| Formula | Space group | Case | Method | Result |
|---|---|---|---|---|
| ordered Zr0.75Ti0.25As | P3m1, No. 156 | point defect Vac_{Zr}⁰ (site 3 of 3), 32-atom supercell | r2SCAN+SOC | DOS within ~0.4 eV of EF 0.428 states/eV per atom |
| WCo2Si2 | I4/mmm, No. 139 | point defect Mo_{W}, on 1 of 5 sublattice sites | optB88-vdW | DOS within ~0.4 eV of EF 0.718 states/eV per atom |
| Mo2WTa | P4/mmm, No. 123 | point defect Vac_{W}⁰, 32-atom supercell | HSE06 | DOS within ~0.4 eV of EF 0.500 states/eV per atom |
| Ru3Ti2Sc | P4/mmm, No. 123 | point defect Ti_{Ru}⁰ (next to 6 Ru, 4 Sc and 4 Ti), 54-atom supercell | HSE06 | DOS within ~0.4 eV of EF 0.300 states/eV per atom |
| SnAu2Mg4 | R-3m, No. 166 | point defect Vac_{Sn}⁰, 28-atom supercell | AM05 | DOS within ~0.4 eV of EF 0.352 states/eV per atom |
| Al2NiMn | P4/mmm, No. 123 | - | r²SCAN | DOS within ~0.4 eV of EF 0.445 states/eV per atom; spin polarization near EF -0.20 %; largest on-site spin moment 3.064 Bohr magnetons |
| AlAuHf | P-6m2, No. 187 | point defect Al_{Au}⁰, 36-atom supercell | WC | DOS within ~0.4 eV of EF 0.487 states/eV per atom |
| RbF2 | I4/mmm, No. 139 | - | HSE03 | DOS within ~0.4 eV of EF 0.862 states/eV per atom |
| BiAgTe2 | R-3m, No. 166 | point defect Vac_{Ag}⁰, 28-atom supercell | GGA-PBEsol | DOS within ~0.4 eV of EF 0.336 states/eV per atom |
| Au6ZrMg | C2/m, No. 12 | point defect Hf_{Zr}, on 1 of 4 sublattice sites | optPBE-vdW | DOS within ~0.4 eV of EF 0.381 states/eV per atom |
| ordered Zr0.5Ti0.5Se0.5Te1.5 | Pm, No. 6 | point defect In_{Ti}, on 1 of 4 sublattice sites | r²SCAN | DOS within ~0.4 eV of EF 0.281 states/eV per atom |
| Pd5Ba2B4 | C2/m, No. 12 | point defect Cl_{B} (9-fold site), on 1 of 12 sublattice sites | SOGGA | DOS within ~0.4 eV of EF 0.289 states/eV per atom |